DFT results

ordered Ge0.5Si0.5O2 (space group P21/c), (001) slab, 4.7 Å film by PBEsol => EA 4.20 eV
CdZn4S2Te3 (space group R3m), (11-20) surface, 6.2 Å film by PBEsol+D3(BJ) => EA 3.56 eV
GeP, sheet by HSE06 => EA 4.20 eV
BiAlO4 (space group Cmmm), (100) slab, 6.5 Å film by r²SCAN+D3(BJ)-ATM => EA 7.24 eV
α-SnO, atomically thin sheet, 1 layer by r2SCAN => EA 2.37 eV [measured: SnO (P4/nmm): electron affinity 3.8 eV (printed film about 4 nm thick, UPS)]
In2BSb3 (space group I-4m2), (100) surface, 4.2 Å film by r2SCAN => EA 4.10 eV
ordered BaSe0.5Te0.5 (space group Pmmn), (010) slab, 10.2 Å film by TASK => EA 1.09 eV
ordered BiSbSe1.5Te1.5 (space group P2/m), atomically thin sheet, 2 layers by rVV10 => EA 5.07 eV
NbTiO4 (space group Pmma), (100) slab, 5.8 Å film by r2SCAN => EA 3.94 eV
Ruddlesden-Popper Ba2ZrO4 (space group I4/mmm), (100) surface, 8.3 Å film by r2SCAN => EA 0.69 eV
PbZrO3 (space group P21/c), (100) surface, 13.9 Å film by HSE06 => EA 1.89 eV
BaPt3 (space group R-3m), (11-20) surface, 4.5 Å film by r²SCAN+SOC => EA 4.41 eV
ScKSe2 (space group R3m), (11-20) slab, 13.8 Å film by PBEsol => EA 2.96 eV
ZrI2, sulfur at the iodine position (site 1 of 2) in a sheet, 1 in 24 by WC (remark: doubtful) => EA 3.57 eV
NbLuO4 (space group C2/m), (001) slab, 13.5 Å film by r²SCAN+D3(BJ)-ATM+SOC => EA 3.98 eV
AlInSe3, neutral selenium vacancy (next to 3 Al) in a sheet, 45-atom cell by PBEsol (remark: doubtful) => EA 5.76 eV